Computed values

InB$_3$P$_2$Sb$_2$ (11-20) surface in R3m, film 5.6 angstroms in thickness
functional: PBE+D3(BJ)
remark: doubtful: it includes the strain energy of another functional's geometry
specific surface energy: 1.01 J/m2